DFT results

AlRuCrHf(110) [F-43m], 6.6 Å film / mBEEF / max. atomic spin moment m_s 3.648 μ_B
NbCrBa2O6 [Fm-3m] / TM (remark: not the ground state) / max. atomic spin moment m_s 2.688 μ_B
NiCsC3N3S3 [P21/c] / optB88-vdW / max. atomic spin moment m_s 1.412 μ_B
Al2Co3Ti2(11-20) [R3m], 6.9 Å film / DFT (r2SCAN) (remark: doubtful) / max. atomic spin moment m_s 1.708 μ_B